{"formula": "YIr₃B", "sg": "Cm, no. 8", "case": "(110) facet", "xc": "DFT-r2SCAN", "remark": "on the YIr2 side of (110), next to Ir and Y", "barrier to splitting adsorbed N2 in r2SCAN [eV]": 1.22, "transition-state energy for splitting N2 in r2SCAN [eV]": -0.18, "energy of N2's fragments side by side in r2SCAN [eV]": -2.20}
{"formula": "Gd₄Ti₃O₁₂", "sg": "P2₁/c, no. 14", "xc": "DFT-r2SCAN", "volume [Å³ per atom]": 12.2}